Computed values

At the PBEsol level, BaMg3Te4 (space group Pm-3m) (remark: doubtful: the cell and its end members may not have kept one structure) shows a mixing energy relative to BaTe and MgTe in the Fm-3m structure of 219.3 meV/atom. According to LDA, Re2MoS5Te (space group P3m1) has a magnetic moment per atom of 0.00 μ_B/atom. According to PBEsol, Ca2Mg2SiGe (space group Pmc21) (on the lattice of Sr2Mg2SiGe) (remark: without LO-TO splitting) has a highest optical phonon frequency at Γ of 252 cm-1. According to PET-OMat-S (machine-learned potential), SrCaWMoO8 (space group I-4) has a Voigt–Reuss–Hill shear modulus of 28.66 GPa, a Young's modulus (Voigt–Reuss–Hill average) of 75.30 GPa, an elastic stiffness coefficient c11 of 115.8 GPa, an elastic stiffness coefficient c12 of 54.38 GPa, an elastic stiffness coefficient c13 of 42.21 GPa and an elastic stiffness coefficient c33 of 101.2 GPa. At the revTPSS level, Ta3C2P (space group P63/mmc) shows a volume of 12.5 A^3/atom. According to PBEsol+SOC, FeCd2Ag (space group P4/mmm) (+2% biaxial strain in the (001) plane) has a density of states within about 0.2 eV of the Fermi energy of 0.584 states/eV per atom, a largest local magnetic moment (spin contribution) of 2.600 μB and a magnitude of the largest atomic orbital magnetic moment of 0.091 μB. According to r2SCAN, Al4Si (space group I4/m) has a room-temperature resistivity of 5.1 micro-ohm cm. According to r2SCAN+SOC, delafossite PtCoO2 has a density of states within about 0.2 eV of the Fermi energy of 0.113 states/eV per atom. According to HSE06, BaAuCu (space group P-6m2) has an elastic stiffness coefficient c13 of 27.49 GPa, an elastic stiffness coefficient c33 of 52.78 GPa, an elastic stiffness coefficient c44 of 20.88 GPa, a Poisson's ratio νH in the Hill approximation of 0.307, an aggregate compressional wave velocity VP of 2.894 km/s and a S-wave velocity of the polycrystalline material of 1.527 km/s. According to LDA, TiSi2-type titanium digermanide (+1% biaxial strain in the (001) plane) (remark: without LO-TO splitting) has a highest optical phonon frequency at Γ of 321 cm-1. At the r2SCAN level, Ba4Mn4Sn3Ge (space group I4mm) (remark: not the ground state) shows a min. optical phonon freq. at Γ (imag. as negative) of 59.98 cm-1. According to rev-vdW-DF2, Rb2Na2Mg3ZnAs4 (space group Fmm2) has a conduction-band effective mass of 0.08 m₀.